DFT results

At the revTPSS level, Zr3TiWSi3 (P-6c2) shows a density of states within about 0.4 eV of the Fermi level of 0.604 states/eV per atom.
At the TM level, a neutral Nb-on-Ta antisite (site 2 of 3) in Ta6NbWC8 (Immm) (32-atom cell) shows a density of states within about 0.4 eV of the Fermi level of 0.343 states/eV per atom.
According to hybrid DFT (HSE06), Al-site Zn (ZnAl) in AlPdPt (No. 62) (1 out of 8) has a density of states within about 0.4 eV of the Fermi level of 0.264 states/eV per atom.
At the hybrid DFT (HSE06) level, Ca₂In₇La₄SnSr₂ (No. 8) (short dopant–dopant distance) shows a density of states within about 0.4 eV of the Fermi level of 0.522 states/eV per atom.
At the r²SCAN+D3(BJ)-ATM level, Ca₅F₂N₄Nb (No. 38) shows a density of states within about 0.4 eV of the Fermi level of 0.197 states/eV per atom.
At the DFT-PBEsol level, a neutral B interstitial in LiBa3Ta2O9 (P-3m1) (30-atom cell) shows a density of states within about 0.4 eV of the Fermi level of 0.140 states/eV per atom.
At the N12 level, a neutral Zn-site vacancy (VZn) (site 2 of 2) in AgPt₁₂Zn₃ (No. 123) (simulation box of 32 atoms) shows a density of states within about 0.4 eV of the Fermi level of 0.814 states/eV per atom.
According to r²SCAN+SOC, Al-site Ga (GaAl) (4-fold site) in Al₂AsIn₄N₅ (No. 8) (1 out of 6) has a density of states within about 0.4 eV of the Fermi level of 0.062 states/eV per atom.
At the DFT-PBEsol level, a neutral Ta-site vacancy (VTa) in Ge₃Ta₂Zr₃ (No. 193) (simulation box of 32 atoms) shows a density of states within about 0.4 eV of the Fermi level of 0.558 states/eV per atom.
At the HISS+SOC level, a neutral Zr-site vacancy (VZr) (site 2 of 4) in HfN₆TiZr₄ (No. 156) (simulation box of 36 atoms) shows a density of states within about 0.4 eV of the Fermi level of 0.253 states/eV per atom.
At the HSEsol level, a neutral B-site vacancy (VB) in B₂Co₈NiSi₄ (No. 121) (simulation box of 30 atoms) shows a density of states within about 0.4 eV of the Fermi level of 0.423 states/eV per atom.
According to DFT (LDA), Ti-site Bi (BiTi) in STi (No. 194) (1 out of 18) has a density of states within about 0.4 eV of the Fermi level of 0.685 states/eV per atom.